With DFT (r2SCAN), we obtain for CoPt5 (P-62m) (remark: doubtful: the run may have ended in a false, metastable or unconverged electronic or spin state) a ΔH_f of -0.01 eV/atom.

With vdW-DF, we obtain for Cs2Ca2AsP (P4mm) a ΔH_f of -1.06 eV/atom.

Calculations on LaPtNiZn (R3m) with DFT (r2SCAN) yield a ΔH_f of -0.69 eV/atom.

Calculations on Sr2MoWO6 (P-1) with TPSS (remark: doubtful: it includes the strain energy of another functional's geometry) yield a ΔH_f of -2.41 eV/atom.

With revTPSS, we obtain for AgAuSn (F-43m) a ΔH_f of -0.03 eV/atom.

Calculations on TiCu2Si (P4/mmm) with DFT (r2SCAN) yield a ΔH_f of -0.29 eV/atom.

With MS-B86bl, we obtain for Fe7Ga (Fm-3m) (remark: doubtful: it includes the strain energy of another functional's geometry) a ΔH_f of -0.01 eV/atom.

With HSE06+D3(BJ), we obtain for W2C3 (P63/mmc) a ΔH_f of 0.54 eV/atom.

Calculations on Cd3Sb2S4Te2 (R-3m) with PET-MAD-S 1.6 (machine-learned potential) (remark: doubtful: it includes the strain energy of another functional's geometry) yield a ΔH_f of -0.48 eV/atom.

With PET-OMAD-S (machine-learned potential), we obtain for La2Se3 (C2/m) a ΔH_f of -1.79 eV/atom. When La2Se3 (I-43d) is measured, the formation enthalpy is -223 kcal/mol (298 K).

With MS-PBEl, we obtain for La2InCuSi2 (P-6m2) a ΔH_f of -0.52 eV/atom.

With DFT-PBEsol, we obtain for Sc3Ru2Au (Cmmm) a ΔH_f of -0.68 eV/atom.

Calculations on WAlS4 (C2/m) with hybrid DFT (HSE06) yield a ΔH_f of -0.70 eV/atom.

Calculations on Ti2PtNiCu2Al2 (P-4m2) with SCAN yield a ΔH_f of -0.76 eV/atom.

With DFT-PBEsol, we obtain for Hf3ZnAl2 (P4/mmm) a ΔH_f of -0.31 eV/atom.

Calculations on In5AlN6 (P-4m2) with DFT-PBEsol yield a ΔH_f of -0.20 eV/atom.

With MS-PBEl, we obtain for Ba4Sc4As3P (I4mm) (remark: doubtful: it includes the strain energy of another functional's geometry) a ΔH_f of -0.98 eV/atom.

With HSE06+D3(BJ), we obtain for In4SSe3Te2 (R3m) a ΔH_f of -0.52 eV/atom.

With WC, we obtain for NaLi2BiI6 (R3) a ΔH_f of -1.15 eV/atom.

Calculations on IrRhCdPb (F-43m) with hybrid DFT (HSE06) yield a ΔH_f of 0.00 eV/atom.

Calculations on SrMgO2 (R-3m) with PBEsol+D3(BJ) (remark: doubtful: it includes the strain energy of another functional's geometry) yield a ΔH_f of -2.76 eV/atom.

With SOGGA, we obtain for Hg2Zn5S4Se3 (R3m) (remark: doubtful: it includes the strain energy of another functional's geometry) a ΔH_f of -0.51 eV/atom.

With RPA@r2SCAN, we obtain for TaCo2As2 (P-3m1) a ΔH_f of -0.16 eV/atom.

With DFT (LDA), we obtain for CaPbCl2I2 (P-1) (remark: doubtful: it includes the strain energy of another functional's geometry) a ΔH_f of -1.69 eV/atom.